Computed values

ordered Hf0.5Zr0.5O2 (space group Pc), complex formed by an Al-for-Hf substitution and a Ti-for-Hf substitution, polar orthorhombic phase, Hf and Zr in alternate (001) planes, charge 0, spin 1/2, about C1 symmetry, nucleus: Ti with 7 O at 1.84 to 2.71 Å, part of the defect, 2.71 Å from the atom with the most spin
functional: DD-PBE0 on HSE06 geometries
remark: transition-metal guests' couplings missed their lab check; a lower, rearranged state exists
isotropic ⁴⁷Ti hyperfine coupling a: 0.95 MHz
axial ⁴⁷Ti hyperfine coupling b (A∥ = a + 2b): -0.07 MHz

NiSi (nickel monosilicide) (space group Pnma), F-O pair (F off-centre on a vacant Si site and O off-centre on a vacant Ni site), MnP type structure, 96-site supercell, 2.45 Å apart, on lattice sites 2.31 Å apart, sharing no host neighbours, F beside 3 Ni, O beside 2 Si
functional: RPBE on rescaled r2SCAN geometries
remark: not checked against measurements; may include binding to the vacancies beside the guests; the interaction reaches far, so further shells and periodic images may matter
binding energy (positive if they attract): 0.675 eV

Ge3≡Ge• dangling bond near the SiO2/Ge(001) interface, 1.1 Å into the Ge from interface 2, total charge 0, reaction: Ge• + H2O → Ge-OH + H
functional: r2SCAN + transition-state theory with a kT/h prefactor
remark: one path at one site in one model; the released atom ends up bonded, not free; a higher saddle may be missing; not checked against measurements
log10 of the zero-point-corrected forward rate per second (at 125 °C): -7.0
log10 of the zero-point-corrected forward rate per second (at 400 °C): 1.4
log10 of the zero-point-corrected reverse rate per second (at 125 °C): 4.9
log10 of the zero-point-corrected reverse rate per second (at 400 °C): 8.4

ordered Mg0.75Cd0.25Te (space group P-43m), Ru-for-Mg substitution, ordered alloy
functional: r2SCAN+rVV10 with HSE06 band edges
remark: such peaks were too low in GaN
emission peak if radiative (hole capture at charge -1): 1.64 eV

surface-bound Cu(c-CCHCHCHCH) on Cu (111)
functional: r2SCAN+rVV10//rev-vdW-DF2
remark: the same calculation in rev-vdW-DF2 missed its lab check; an adsorbate's ring lies on the surface, and has nearly left its metal
formation energy (against Cu(s), CH4(g) and H2(g)): 7.27 eV

interstitial hydrogen near the interface between Al2O3 and Si(001), 0.8 Å into the Si from interface 1, the upper (001) face of Si against Al2O3, bonded to 1 O at charge +1, bonded to 1 Si at charge -1
functional: HSE06
remark: one site in one model; one charge is only metastable; its depth differs with its charge; this method missed its lab check; includes rebonding
vertical level above valence band of Si (charge 0 to +1): 0.73 eV
relaxation energy after the vertical transition (charge 0 to +1): 1.03 eV
mass-weighted displacement ΔQ between the charge states (+1/0): 10.3 amu^½ Å

bare AlN(10-10), F atom (bonded to C; one of 2 alike) of intact adsorbed CF2, coverage 1.08 per nm²
functional: r2SCAN ΔSCF on r2SCAN+rVV10 geometries
remark: not checked against measurements; at best metastable, as a reacted form is lower
core-level F 1s binding-energy shift (relative to F bonded to C in gaseous CF2): -4.81 eV
initial-state part of the F 1s shift (relative to F bonded to C in gaseous CF2): -2.69 eV
final-state (screening) part of the F 1s shift (relative to F bonded to C in gaseous CF2): -2.12 eV

Zr(CH3C(CH2)CH3)Br3 adsorbed on Al-terminated D023-ZrAl3(110)
functional: rev-vdW-DF2
Zr-H bond length within the adsorbate: 2.25 Å
longest C-C bond length within the adsorbate: 1.56 Å

atomic O adsorbed on Ir(100)
functional: rev-vdW-DF2
shortest bond from adsorbate O to surface Ir: 1.92 Å

monoclinic zirconia (space group P21/c), complex formed by a Cl-for-O substitution and a Nb-for-Zr substitution, most stable geometry for each charge state
functional: HSE06
remark: not checked against measurements
relaxation volume (charge 0): 3.4 Å³

amorphous InZnO_x (In/Zn = 1/5), O atom (bonded to 4 Zn; 3.09 Å from the defect) at an O vacancy with one H 2.2 Å away (charge -1; as H on metal; the missing O was bonded to 4 Zn; the metals nearest to the vacant site are Zn at 1.6 Å, Zn at 1.6 Å, Zn at 1.9 Å, Zn at 2.3 Å and Zn at 3.4 Å)
functional: HSE06 on r2SCAN geometries
remark: such values missed their lab check; a learned potential made the glass; it may ionize in a larger cell; metals trap two of the electrons, and in HSE06 such forms are almost never as stable as charge +1
quadrupole coupling C_Q of ¹⁷O: 1.85 MHz

beta-Ga2O3 (space group C2/m), Li on Ga's site next to interstitial Li, charge -1, on the Ga site with 6 O at 1.94 to 2.08 Å, atom: Li with 6 O at 1.83 to 2.37 Å and 1 Li at 2.16 Å, part of the defect
functional: r²SCAN
Bader charge of Li (ground state): 0.86 e

gaseous ZrS, name: zirconium monosulfide
functional: binary-encounter-Bethe (BEB) theory on G0W0 levels//ωB97X-D3(BJ)
remark: not checked against measurements; a ground state's spin is unsure; spin-contaminated
total electron-impact ionization cross section at 50 eV: 11.3 Å²
total electron-impact ionization cross section at 70 eV: 11.0 Å²
total electron-impact ionization cross section at 100 eV: 10.0 Å²
total electron-impact ionization cross section at 200 eV: 7.31 Å²
total electron-impact ionization cross section at 500 eV: 4.04 Å²
total electron-impact ionization cross section at 1000 eV: 2.39 Å²

substitutional S on the C sublattice with added H, close to the interface of SiO2 on 4H-SiC(11-20), interface 1, 2.2 Å inside the 4H-SiC
functional: r²SCAN
remark: one site in one model; not checked against measurements
binding energy (positive if bound) relative to a free H atom (charge +1 before and after): 2.75 eV
binding energy (positive if bound) relative to a free H atom (charge 0 before and after): 1.19 eV
binding energy (positive if bound) relative to a free H atom (charge -1 before and after): 1.99 eV
binding energy (positive if bound) relative to a free H atom (Fermi level at the VBM of 4H-SiC): 2.75 eV
binding energy (positive if bound) relative to a free H atom (Fermi level at mid-gap of 4H-SiC): 2.55 eV
binding energy (positive if bound) relative to a free H atom (Fermi level at the CBM of 4H-SiC): 1.56 eV

amorphous InGaZnO_x (In/Ga/Zn molar ratio 1/1/2), O atom (bonded to 2 Ga and 1 Zn; 3.02 Å from the defect) at an O vacancy holding one H (charge +1; as H on metal; the missing O was bonded to 2 Ga and 1 Zn; nearest metals Ga at 1.8 Å, Zn at 2.2 Å, Ga at 2.9 Å, Zn at 3.1 Å and Zn at 3.2 Å)
functional: LAK on r2SCAN geometries
remark: such values missed their lab check; a learned potential made the glass; includes a lasting rearrangement of the glass
quadrupole coupling C_Q of ¹⁷O: 3.58 MHz

polar orthorhombic (Pca21) HfO2 with Al on 6.25% of the cation sites and Ta on 6.25% of the cation sites, (001) film at -2% biaxial strain, one quasi-random Hf28Al2Ta2O64 cell, uniform polarization reversal with oxygen crossing the cation planes, through Pbcm
functional: r2SCAN+rVV10
volume per cation site (at the transition state): 31.50 Å³
theoretical band gap (at the transition state): 4.06 eV

MeCp* layer on Rh(100), slab area 1.16 × 10⁻¹⁴ cm² per cell
functional: rev-vdW-DF2
remark: not checked against measurements; a forced packing, past saturation
mean formation energy per adsorbate (4.3 per nm², against CH4(g) and H2(g)): 5.19 eV

bixbyite In2O3 (space group Ia-3), Si on In's site next to Zn on In's site, charge +1, spin 1/2, on the In site with 6 O at a mean 2.19 Å and the In site with 6 O at a mean 2.19 Å, about C1 symmetry, nucleus: In with 5 O at 2.09 to 2.19 Å, 4.31 Å from the atom with the most spin
functional: PBEsol on HSE06 geometries
remark: a lower, rearranged state exists; the isotropic part lacks core polarization
isotropic ¹¹⁵In hyperfine coupling a: -17.1 MHz
axial ¹¹⁵In hyperfine coupling b (A∥ = a + 2b): 0.31 MHz

RuAl (ruthenium aluminide) (space group Pm-3m), substitutional Cu-Cu pair on Ru sites, CsCl-type structure, 108-site supercell, pair separation 3.08 Å, lattice-site separation 2.98 Å, 4 shared host neighbors
functional: PBEsol on rescaled r2SCAN geometries
remark: not checked against measurements
binding energy (positive if they attract): 0.017 eV

otherwise H-terminated Si(001)-2×1, band of the rock of SiH2 bonded to Cl and Ge (one mode per cell) at the reacting site after the step SiH2Cl2(g) → SiH2Cl* + Cl* (at the two atoms of one dimer (bare Si and bare Ge)), computational cell 2.4 nm² in area
functional: r2SCAN+rVV10
remark: not checked against measurements; the product may have lower forms
infrared intensity (per cell, field normal to the surface): 0.0 km/mol

amorphous GaZnO_x (Ga/Zn = 2/1), Ga atom (bonded to 5 O; 2.39 Å from the defect) at interstitial H (charge -1; as a hydroxyl; nearest metals Ga at 2.4 Å, Ga at 2.4 Å, Ga at 2.7 Å, Zn at 2.8 Å and Ga at 3.1 Å)
functional: r²SCAN
remark: such values missed their lab check; a learned potential made the glass; metals trap two of the electrons; includes a lasting rearrangement of the glass
quadrupole coupling C_Q of ⁷¹Ga: -19.9 MHz
field-gradient asymmetry η: 0.38

gas-phase dissociative electron attachment e⁻ + Ni(CO)3(NCMe) → Ni(CO)2(NCMe)⁻ + CO, NCMe: acetonitrile
functional: ωB97M-V//ωB97X-D3(BJ)
remark: not checked against measurements; the double hybrid and the other functionals disagree
thermochemical threshold energy at 0 K: 0.67 eV

amorphous InGaZnO_x (In/Ga/Zn molar ratio 5/1/3), O atom (bonded to 3 In and 1 Zn; to 4 In and 1 Zn without the defect; 2.68 Å from the defect) at interstitial H (charge -1; as H on metal; nearest metals In at 1.8 Å, In at 2.0 Å, Zn at 2.5 Å, Zn at 2.7 Å and In at 2.9 Å)
functional: r²SCAN
remark: such values missed their lab check; a learned potential made the glass; usually not the lowest form at this charge
quadrupole coupling C_Q of ¹⁷O: 3.35 MHz
field-gradient asymmetry η: 0.65

amorphous Ga-Zn oxide (Ga:Zn = 5:1), Zn atom (bonded to 4 O; 3.45 Å from the defect) at an O vacancy (charge 0; the missing O was bonded to 2 Ga and 1 Zn; nearest metals Ga at 1.3 Å, Zn at 1.8 Å, Ga at 2.4 Å, Ga at 2.9 Å and Zn at 3.5 Å)
functional: r²SCAN
remark: not checked against measurements; a learned potential made the glass; with the core hole its sign may differ
initial-state Zn 1s binding-energy shift (relative to its element's mean in the defect-free film): -0.17 eV
initial-state Zn 1s binding-energy shift (relative to the same atom without the defect): 0.30 eV